| compound | case | method | Al-I internuclear distance for the bond formed in going from reactants to products [Å] | Mayer bond order of the new Al–I bond made by the reaction |
|---|---|---|---|---|
| an intermediate of the gas-phase ligand exchange TiI4 + AlCl3 → TiClI3 + AlCl2I | singlet, with both the old and the new bonds | ωB97X-D3(BJ) | 2.57 | 0.72 |
| reactant adduct in the vapor-phase ligand-exchange step MoO2I2 + Al(CH3)2Cl → MoO2ClI + Al(CH3)2I | singlet state | ωB97X-D3(BJ) | 4.47 | 0.00 |
| the product complex of the gas-phase ligand exchange TaI5 + AlH3 → TaHI4 + AlH2I | singlet | ωB97X-D3(BJ) | 2.48 | 1.13 |